Calculated properties

ωB97M-V/C-PCM//B3LYP-D4 gives the aqueous cleavage of the Si-O bond of Si(CH=CH2)(CH3)2-OSiH3 (a cluster model of a silylated oxide or low-k film) by H3PO4 (3 further explicit waters, etchant at 1 mol/L, direct path with no adduct) (remark: this method missed its lab check) a Δ‡G at 25 °C (greatest increase from the reactants or any preceding local minimum) of 105.6 kJ/mol and a common logarithm of the transition-state theory (TST) rate per bond per second in 1 molar etchant at 25 °C of -5.7.

LC-ωPBE-D3(BJ)/SMD//B3LYP-D4 predicts that water attack on the SiN_x model cluster SiF3-NHSiH3 in the aqueous phase with rupture of the Si–N bond (4 further explicit waters, in pure water, associative path) (remark: this method missed its lab check; rough, as its top isn't a saddle; ωB97M-V's Si-N barriers are far below those from measured etch rates) has a Δ‡G at 25 °C (greatest increase from the reactants or any preceding local minimum) of 26.7 kJ/mol and a common logarithm of the transition-state theory (TST) rate per bond per second in pure water at 25 °C of 8.1.

r2SCAN-D4/SMD//B3LYP-D4 gives the aqueous cleavage of the Si-Sb bond of SiF3-SbH2 (a cluster model of antimony-doped silicon) by F⁻ (3 further explicit waters, etchant at 1 mol/L, an alternative to the lowest path found, associative path) (remark: this method missed its lab check; rough, as a constrained structure stands in for a saddle) a Δ‡G at 25 °C (greatest increase from the reactants or any preceding local minimum) of 32.1 kJ/mol.

r2SCAN-D4/SMD//B3LYP-D4 gives the cleavage of the Si–O bond by HF in water for the SiF3-OSi(OH)3 cluster model of SiO2 (6 further explicit waters, etchant at 1 mol/L, associative path) (remark: this method missed its lab check) a Δ‡G at 25 °C (greatest increase from the reactants or any preceding local minimum) of 28.4 kJ/mol and a common logarithm of the transition-state theory (TST) rate per bond per second in 1 molar etchant at 25 °C of 7.8.